Computed values

Formula; Case; Theory; Remark; Result
isolated neutral Li–Tl atom pair; lowest-lying state found, classical elastic scattering, repulsive part of the interaction, vs. relative kinetic energy; scalar-relativistic r2SCAN; not checked against measurements; "momentum-transport cross section for collisions at 100 eV 2.40 Å²; momentum-transport cross section for collisions at 300 eV 1.27 Å²; momentum-transport cross section for collisions at 1000 eV 0.563 Å²; momentum-transport cross section for collisions at 3000 eV 0.237 Å²"
an isolated pair of neutral Cr and Xe atoms; lowest electronic state found, classical scattering by the repulsive part of the potential, by centre-of-mass energy; scalar-relativistic CCSD(T); "not checked against measurements; less sure, as one determinant describes the pair poorly"; "momentum-transport cross section for collisions at 100 eV 4.79 Å²; momentum-transport cross section for collisions at 300 eV 2.92 Å²; momentum-transport cross section for collisions at 1000 eV 1.51 Å²; momentum-transport cross section for collisions at 3000 eV 0.784 Å²"
isolated neutral La–La diatomic system; lowest-lying state found, classical elastic scattering, repulsive part of the interaction, vs. relative kinetic energy; scalar-relativistic MP2; "not checked against measurements; less sure, as one determinant describes the pair poorly"; "momentum-transport cross section for collisions at 100 eV 6.57 Å²; momentum-transport cross section for collisions at 300 eV 4.06 Å²"
isolated neutral S–Hg atom pair; lowest-lying state found, classical elastic scattering, repulsive part of the interaction, vs. relative kinetic energy; scalar-relativistic MP2; "not checked against measurements; less sure, as one determinant describes the pair poorly"; momentum-transport cross section for collisions at 1000 eV 1.44 Å²
an isolated pair of neutral He and Sb atoms; lowest electronic state found, classical scattering by the repulsive part of the potential, by centre-of-mass energy; scalar-relativistic Hartree-Fock; not checked against measurements; "momentum-transport cross section for collisions at 100 eV 1.85 Å²; momentum-transport cross section for collisions at 300 eV 0.906 Å²; momentum-transport cross section for collisions at 1000 eV 0.364 Å²; momentum-transport cross section for collisions at 3000 eV 0.135 Å²"
isolated neutral Ne–Os atom pair; lowest-lying state found, classical elastic scattering, repulsive part of the interaction, vs. relative kinetic energy; scalar-relativistic ωB97M-V; not checked against measurements; "momentum-transport cross section for collisions at 100 eV 3.34 Å²; momentum-transport cross section for collisions at 300 eV 2.00 Å²; momentum-transport cross section for collisions at 1000 eV 1.05 Å²; momentum-transport cross section for collisions at 3000 eV 0.526 Å²"
isolated neutral Tc–Hg atom pair; lowest-lying state found, classical elastic scattering, repulsive part of the interaction, vs. relative kinetic energy; scalar-relativistic CCSD(T); not checked against measurements; momentum-transport cross section for collisions at 100 eV 5.51 Å²
isolated neutral Fe–Se atom pair; lowest-lying state found, classical elastic scattering, repulsive part of the interaction, vs. relative kinetic energy; scalar-relativistic r2SCAN; not checked against measurements; "momentum-transport cross section for collisions at 100 eV 3.67 Å²; momentum-transport cross section for collisions at 300 eV 2.32 Å²; momentum-transport cross section for collisions at 1000 eV 1.24 Å²; momentum-transport cross section for collisions at 3000 eV 0.620 Å²"
isolated neutral V–Hg atom pair; lowest-lying state found, classical elastic scattering, repulsive part of the interaction, vs. relative kinetic energy; scalar-relativistic LDA; not checked against measurements; "momentum-transport cross section for collisions at 100 eV 4.55 Å²; momentum-transport cross section for collisions at 300 eV 2.85 Å²; momentum-transport cross section for collisions at 1000 eV 1.59 Å²; momentum-transport cross section for collisions at 3000 eV 0.863 Å²"
an isolated pair of neutral B and Lu atoms; lowest electronic state found, classical scattering by the repulsive part of the potential, by centre-of-mass energy; scalar-relativistic ωB97M-V; not checked against measurements; "momentum-transport cross section for collisions at 100 eV 2.47 Å²; momentum-transport cross section for collisions at 300 eV 1.44 Å²; momentum-transport cross section for collisions at 1000 eV 0.691 Å²; momentum-transport cross section for collisions at 3000 eV 0.315 Å²"
isolated neutral Y–Zr atom pair; lowest-lying state found, classical elastic scattering, repulsive part of the interaction, vs. relative kinetic energy; scalar-relativistic MP2; "not checked against measurements; far from CCSD(T), as second order isn't enough"; "momentum-transport cross section for collisions at 100 eV 4.89 Å²; momentum-transport cross section for collisions at 300 eV 3.11 Å²; momentum-transport cross section for collisions at 1000 eV 1.66 Å²"
isolated neutral Co–Zn atom pair; lowest-lying state found, classical elastic scattering, repulsive part of the interaction, vs. relative kinetic energy; scalar-relativistic LDA; not checked against measurements; "momentum-transport cross section for collisions at 100 eV 3.40 Å²; momentum-transport cross section for collisions at 300 eV 2.13 Å²; momentum-transport cross section for collisions at 1000 eV 1.12 Å²; momentum-transport cross section for collisions at 3000 eV 0.580 Å²"
an isolated pair of neutral Cr and Se atoms; lowest electronic state found, classical scattering by the repulsive part of the potential, by centre-of-mass energy; scalar-relativistic PBE0; not checked against measurements; "momentum-transport cross section for collisions at 100 eV 3.82 Å²; momentum-transport cross section for collisions at 300 eV 2.35 Å²; momentum-transport cross section for collisions at 1000 eV 1.21 Å²; momentum-transport cross section for collisions at 3000 eV 0.600 Å²"
isolated neutral Ca–Zn atom pair; lowest-lying state found, classical elastic scattering, repulsive part of the interaction, vs. relative kinetic energy; scalar-relativistic CCSD(T); "not checked against measurements; less sure, as one determinant describes the pair poorly"; "momentum-transport cross section for collisions at 100 eV 3.51 Å²; momentum-transport cross section for collisions at 300 eV 2.01 Å²; momentum-transport cross section for collisions at 1000 eV 1.04 Å²; momentum-transport cross section for collisions at 3000 eV 0.519 Å²"
an isolated pair of neutral Cu and Br atoms; lowest electronic state found, classical scattering by the repulsive part of the potential, by centre-of-mass energy; scalar-relativistic PBE0; not checked against measurements; "momentum-transport cross section for collisions at 100 eV 3.64 Å²; momentum-transport cross section for collisions at 300 eV 2.33 Å²; momentum-transport cross section for collisions at 1000 eV 1.32 Å²; momentum-transport cross section for collisions at 3000 eV 0.677 Å²"
isolated neutral K–Ti atom pair; lowest-lying state found, classical elastic scattering, repulsive part of the interaction, vs. relative kinetic energy; scalar-relativistic ωB97M-V; not checked against measurements; "momentum-transport cross section for collisions at 100 eV 3.48 Å²; momentum-transport cross section for collisions at 300 eV 1.96 Å²; momentum-transport cross section for collisions at 1000 eV 0.957 Å²; momentum-transport cross section for collisions at 3000 eV 0.434 Å²"